First-principles data

| formula | space group | case | theory | remark | result | lab value |
|---|---|---|---|---|---|---|
| YInTeSe | R3m, #160 | - | SevenNet-l3i5 (machine-learned potential) | - | formation energy from the elements -1.12 eV per atom | - |
| MgNiO2 | C2/m | - | DFT-PBE | doubtful | electron effective mass m* 1.96 m₀ | - |
| Sc3In2N5 | R-3m | +1% uniaxial strain along [0001] | DFT-PBEsol | - | electron effective mass m* 0.36 m₀ | - |
| Pt3S2Se4 | P3m1, #156 | - | rev-vdW-DF2 | doubtful: it includes the strain energy of another functional's geometry | formation energy from the elements -0.39 eV per atom | - |
| rock-salt LiCl | Fm-3m, #225 | P = 1.5 GPa | GLLB-SC | doubtful | directionally averaged hole effective mass (harmonic mean) 1.232 m₀ | - |
| FeCo2Ni4Ag | Pmm2, #25 | - | DFT-PBEsol | - | density of states within about 0.2 eV of the Fermi energy 0.957 states/eV per atom; spin polarization near the Fermi level -66.84 %; maximum local spin moment 2.639 Bohr magnetons | - |
| LaFe2Ge2 | I4/mmm, #139 | - | AM05 | - | density of states within about 0.2 eV of the Fermi energy 0.772 states/eV per atom | - |
| Cu5S4Te | Cm, #8 | - | DFT-PBE | - | average volume per atom 19.4 Å3/atom | - |
| SnSiO4 | Cmmm, #65 | - | DFT-HSE06 | - | computed Eg (direct) 3.663 eV | - |
| NbSnS2Se2 | - | atomically thin sheet | vdW-DF-cx | - | vacuum work function 5.59 eV | - |
| GaS | - | atomically thin sheet, lattice parameters set to GaSe values | DFT-PBEsol | - | IP 6.08 eV | - |
| Rb2ScAgBr6 | Fm-3m, #225 | +1.5% equibiaxial strain in (111) | DFT-PBE | - | computed E_gap 2.73 eV | - |
| NaSrTa2O6 | Cmmm | -2% biaxial strain in the (001) plane | LAK | - | density of states within about 0.2 eV of the Fermi energy 0.186 states/eV per atom; energy difference ΔE with respect to the unstrained lattice 9.507 meV/atom; mean in-plane normal stress in the tension-positive convention -5.713 GPa | - |
| CdMgSSe | Pmm2, #25 | - | DFT-HSE06 | - | computed Eg (direct) 2.711 eV | - |
| Sr2HfRuO6 | I4/m, #87 | +2% equibiaxial strain in (100) | DFT-PBEsol | - | density of states within about 0.2 eV of the Fermi energy 0.275 states/eV per atom; spin polarization near the Fermi level -94.49 %; maximum local spin moment 1.384 Bohr magnetons; energy difference ΔE with respect to the unstrained lattice 9.582 meV/atom; mean in-plane normal stress in the tension-positive convention 6.125 GPa | - |
| Hf6S10TeSe | - | sheet, +3% biaxial strain in its plane | DFT-PBE | doubtful | energy difference ΔE with respect to the unstrained lattice 17.84 meV/atom | - |
| CoCu | Cmmm, #65 | - | DFT-PBE | - | density of states within about 0.2 eV of the Fermi energy 0.969 states/eV per atom; mean carrier speed at the Fermi energy 3.429 10⁵ m/s; spin polarization near the Fermi level -66.19 %; maximum local spin moment 1.689 Bohr magnetons | - |
| GeO2 | I-4m2, #119 | +2% equibiaxial strain in (100) | PET-MAD-S 1.6 (machine-learned potential) | - | energy difference ΔE with respect to the unstrained lattice 2.069 meV/atom; mean in-plane normal stress in the tension-positive convention 0.885 GPa | - |
| TiO2 | Fd-3m, #227 | -0.75% equibiaxial strain in (110) | DFT-PBEsol | - | ε∞ (isotropic average) 3.223; polarization-averaged long-wavelength refractive index 1.795 | unstrained TiO2 (phase not stated): refractive index 2.586; unstrained TiO2 (rutile, P42/mnm): electronic permittivity 7.37 (weighted mean over directions) |
| Mo3B | Cmcm, #63 | - | DFT-PBE | - | average volume per atom 13.3 Å3/atom | - |
| Ta2SiGe | Pmmm, #47 | P = 3 GPa | MACE-MPA-0 (machine-learned potential) | - | average volume per atom 16.1 Å3/atom | - |
| dolomite-type MgB2SnO6 | - | - | DFT-PBE | - | lowest optical-branch frequency at the BZ center (negative for an imaginary mode) 208.2 cm^-1; ε∞ (isotropic average) 3.382; polarization-averaged long-wavelength refractive index 1.839; birefringence (ne − no) -0.157 | - |
| SnSi4Ge5 | I-4, #82 | - | DFT-PBEsol | - | directionally averaged hole effective mass (harmonic mean) 0.119 m₀ | - |
| Hf2TiS3Se3 | P3m1, #156 | +2.4% equibiaxial strain in (0001) | GW (G₀W₀@PBE) | - | computed Eg (direct) 1.131 eV | - |